First-principles data

Calculations on an O atom (neighbours Zn at 1.89 Å (which has 4 O), In at 2.04 Å (6 O), In at 2.04 Å (5 O)) in InGaZnO<sub>4</sub> quenched into the amorphous state at 3 K ps⁻¹ (defect-free, quenched sample 1, 1 eV broadening, energy scale calibrated to ZnO's measured peak) with LAK with a full core hole on r²SCAN geometries (remark: such values missed their lab check; a learned potential made the glass) yield an oxygen K-edge absorption peak energy (5th of 5 peaks) of 546.8 eV.